First-principles data

monoclinic ZrO2, N-for-O substitution (NO), charge 0, spin 1/2, on the O site with 3 Zr at a mean 2.09 Å, about C1 symmetry, nucleus: Zr with 6 O at 2.04 to 2.27 Å and 1 N at 2.20 Å, 2.2 Å from the atom with the most spin by HSE06 (remark: this charge is never the stable one; the isotropic part is numerically unsure by about 3 MHz; the isotropic part lacks core polarization) → principal ⁹¹Zr hyperfine value (smallest in size) 8.60 MHz, principal ⁹¹Zr hyperfine value (middle in size) 9.69 MHz, principal ⁹¹Zr hyperfine value (largest in size) 10.8 MHz